Calculated properties

Calculations on a pair of Nb_Te and Te_Nb antisite defects in 1T''-niobium(IV) telluride (charge: 0) with r2SCAN+rVV10 (remark: ends as another defect, in which an exchanged atom lies far from the site that it was given) yield a close anti-site pair energy of 3.74 eV.

Calculations on the (101) surface of LiBiF₄ (lithium bismuth fluoride) in I4₁/a, #88 (top layer F, then Li) with DFT-r2SCAN yield an outward shift δz of outer F atoms with respect to mid-slab of -0.02 Å.

With DFT-r2SCAN, we obtain for the (0001) surface of CrRhAs (chromium rhodium arsenide) in P-62m, #189 (top layer Cr₃As, then Rh₃As₂) a work function φ of 4.04 eV.

With r2SCAN with HSE06 band edges, we obtain for the Hᵢ defect in ordered In₀.₂₅Al₀.₇₅P in P-43m, #215 a (+/-) level relative to the valence band maximum of 1.38 eV and a (+/-) level's depth below the conduction band minimum of 1.02 eV.

With r2SCAN+rVV10 with HSE06 band edges, we obtain for the N_{S} defect in InSbS in C2/m, #12 (at the allowed chemical potentials that minimize its formation energy) a formation energy in the +1 charge state with the Fermi level at the valence band maximum of 3.68 eV, a formation energy in the 0 charge state with the Fermi level at the valence band maximum of 3.20 eV and a formation energy in the -1 charge state with the Fermi level at the valence band maximum of 3.27 eV.

Calculations on YTeO₆N in Cmce, #64 with r2SCAN+rVV10 yield a monolayer electron affinity of 3.37 eV, a layer thickness d (between outermost atomic centres) of 6.03 Å, a bulk interlayer spacing of 7.66 Å and a shortest interlayer contact of 2.77 Å.

With DFT-r2SCAN, we obtain for the neutral V_{Ir} defect in intermetallic ZrIrSn in P-62c, #190 (2b position, fractional coordinates (0, 0, 0.25), iridium-rich conditions) a ΔEf without atomic relaxation of 2.64 eV and a total magnetic moment change ΔM of 0.0 μ_B.

Calculations on Ca on Ga's site in CaGa2O4 in Pna21 (site 4a at 0.15 0.24 0.35, in the growth that favours it most) with r2SCAN with HSE06 band edges yield a formation energy in the +3 charge state with the Fermi level at the valence band maximum of -0.37 eV, a formation energy in the +2 charge state with the Fermi level at the valence band maximum of 0.57 eV, a formation energy in the 0 charge state with the Fermi level at the valence band maximum of 2.49 eV and a formation energy in the -1 charge state with the Fermi level at the valence band maximum of 4.31 eV.

With DFT-HSE06, we obtain for the Mg_{In}-Mg_{In} complex in InP (indium monophosphide) (remark: shallow levels aren't counted) a lowest stable q of -2 e.

With DD-RSH-CAM, we obtain for interstitial Fe in rhombohedral YOF in R-3m (remark: further charges may be stable) an emission FWHM at 300 K for hole capture in charge state +1 of 0.68 eV.

With DFT-r2SCAN, we obtain for the (001) surface of Bi₂NiCoO₆ (bismuth nickel cobalt oxide) in P2₁/c, #14 (top layer 2 O, then NiCo) a work function φ of 5.90 eV.

Calculations on the (01-18) surface of ordered Mg₀.₅Hg₀.₅Se in R3m, #160 (top layer MgHgSe₂, then MgHgSe₂, from the bulk band edges) with r2SCAN+rVV10 yield a conduction band minimum below the vacuum level of 5.22 eV.

With DFT-r2SCAN, we obtain for the (100) surface of CaIrGe₃ (calcium iridium germanide) in I4mm, #107 (top layer CaIrGe₃, then CaIrGe₃) a directionally averaged tensile surface stress of 1.2 N/m.

Calculations on the (210) surface of Ru₂Si (ruthenium silicide) in Pnma, #62 (top layer Ru, then Si, Ru and Ru) with DFT-r2SCAN yield a directionally averaged tensile surface stress of 3.5 N/m.

With r2SCAN+rVV10, we obtain for SrCoGe (strontium cobalt germanide) in P4/nmm, #129 a layer thickness d (between outermost atomic centres) of 5.12 Å, a bulk interlayer spacing of 8.78 Å and a shortest interlayer contact of 4.52 Å.

Calculations on the Liᵢ defect in WO₃ (tungstia) in Pbcn, #60 with DFT-HSE06 yield a (+/0) level relative to the valence band maximum of 2.88 eV and a (+/0) level's depth below the conduction band minimum of 0.00 eV.